First-principles data

Within hybrid DFT (HSE06), the Mo_Al defect in AlN (charge +1, spin 1, about C3v symmetry, nucleus: Al with 4 N at 1.87 to 1.91 Å, 3.18 Å from the atom with the most spin, mean of 6 alike) (remark: the isotropic part lacks core polarization) is found to have a smallest-magnitude principal component of A(²⁷Al) of 8.63 MHz, an intermediate-magnitude principal value of the ²⁷Al hyperfine tensor of 8.93 MHz and a largest-magnitude principal value of the ²⁷Al hyperfine tensor of 11.8 MHz.
The Ge_C-C_i complex in cubic diamond (C) (charge -1, spin 1/2, about Cs symmetry, nucleus: Ge with 5 C at 1.80 to 2.08 Å, part of the defect, 2.43 Å from the atom with the most spin) was studied in hybrid DFT (HSE06) (remark: the isotropic part lacks core polarization), where its isotropic hyperfine coupling A_iso of the ⁷³Ge nucleus equals -1.23 MHz and its anisotropic ⁷³Ge hyperfine coupling constant b (A∥ = a + 2b) equals -0.16 MHz.
the gas-phase reaction AlMeCl2(AsH3) → AlMeCl2 + AsH3 was studied in a collision-limit estimate on ωB97M(2)//PBE0-D3(BJ) (remark: not checked against measurements; at the collision or kT/h limit), where its log10 of the upper limit to the high-pressure-limit rate constant (s⁻¹) at 300 °C equals 13.1.
wurtzite GaN with Ca on 12.5% of the cation sites and Ge on 12.5% of the cation sites (stress-free, one quasi-random Ga36Ca6Ge6N48 cell) was studied in r2SCAN+rVV10, where its volume/cation equals 23.92 Å^3, its c/a axial ratio equals 1.615 and its mean wurtzite internal parameter u equals 0.3790.